DFT results

AlC$_3$Ti$_4$ in P6$_3$/mmc
functional: r2SCAN+DMFT at 600 K
optical absorption coefficient α at λ = 5000 nm (DMFT): 27.2 per μm
paramagnetic gap from the DMFT optics calculation: 0.0 eV
conductivity spectral weight from 0 to 0.5 eV in DMFT, normalised to its band-theory value: 97 %
DMFT-calculated reflectivity R at λ = 5000 nm: 84 %
solar-weighted absorptance of a smooth, flat surface from dynamical mean-field theory: 48.4 %

Cu$_2$S$_2$Se$_2$SnZn in C2
functional: r2SCAN meta-GGA
r2SCAN full-QHA average linear CTE at 300 K: 10.3 ppm/°C
absolute ratio of negative- to positive-Grüneisen mode contributions to thermal expansion at 300 K, calculated with r²SCAN: 9 %
r2SCAN adiabatic barocaloric coefficient dT/dp at 300 K: 4.86 K/GPa

CdLiO$_4$P in Pna2$_1$
functional: at 0 K, r2SCAN
largest clamped electro-optic coefficient: 1.31 pm/V
largest clamped electro-optic figure of merit n³r/ε with ε along the field: 0.55 pm/V
clamped (n³r)_max: 6.2 pm/V

AgCdCuSiTe$_4$ in I-4, temperature: 300
functional: Boltzmann equation in PBEsol
mean κ$_L$ at 300 K (BTE, PBEsol): 2.45 W/m·K
phonon thermal conductivity κ$_{ph}$ in the direction where it is lowest, from the Boltzmann equation with the PBEsol functional at 300 K: 2.22 W/m·K
ratio of κ$_{ph}$ in the most conductive direction to that in the least conductive (300 K, Boltzmann equation, PBEsol): 1.16
average fractional linewidth Γ/ω at T = 300 K from the phonon BTE with PBEsol force constants: 2.65 %
coherence fraction κ$_C$/κ$_L$ at 300 K (PBEsol, BTE): 3.09 %